r2SCAN gives the barium chromium oxide Ba5Cr5O14 (P-3m1) a magnetic moment of 0.00 μ_B/atom. PBEsol predicts that the vanadium nickel boride VNiB (Pnma) has a crystallographic density Dx of 7.16 g/cm3, a signed distance to the hull of all other phases (positive above) of 34 meV atom⁻¹ and a DOS at the Fermi level of 0.23 per eV per atom. r2SCAN gives CaB4O6F2 (P-1) a ΔHf of -2.95 eV per atom. r2SCAN predicts that Tm3UPt12 intermetallic (P4/mmm) (remark: 4f moments left out; the magnetic order is undecided) has a magnetic moment of 0.10 μ_B/atom. In experiments on Zn2GeO4 (R-3), the band gap is 4.9 eV (300 K). HSE06 gives tetragonal inverse spinel Zn2GeO4 a computed Eg of 3.73 eV. Experiment gives Co (P63/mmc) a cohesive energy of 4.4 eV per atom (298 K). Experiment gives Co (α, hcp, P63/mmc) a density of 8.9 g/cm³ (293 K). r²SCAN+rVV10 predicts that alpha-Co (P63/mmc) (no spin) has a crystallographic density Dx of 9.92 g/cm3, an E_coh of 4.47 eV per atom and a DOS at the Fermi level of 2.516 per eV per atom. r²SCAN+D4 predicts that Au2(SeO3)2(SeO4) (Cmc21) has an incompressibility of 40 GPa. r2SCAN predicts that the (001) surface of Fe2GeO5 (P-1) has an E_ads (H2O, metal/metalloid ion site) of -1.05 eV, an E_ads (NH3, metal/metalloid ion site) of -1.22 eV and a ΔΔE_ads(H2O − NH3) at a metal/metalloid ion site of 0.16 eV. r2SCAN gives the (001) surface of BaLaMgRuO6 (I-4) (remark: may be polar) an E_surf of 1.32 J/m^2. r2SCAN predicts that the tantalum aluminum germanide TaAlGe (P3212) has a computed Eg of 0.00 eV. r2SCAN predicts that the (331) facet of yttrium gold antimonide Y15Au16Sb (Fm-3m) has an E_surf of 1.07 J/m^2. r²SCAN+rVV10 predicts that the (11-1) facet of thallium telluride Tl2Te3 (C2/c) has an E_surf of 0.31 J/m^2.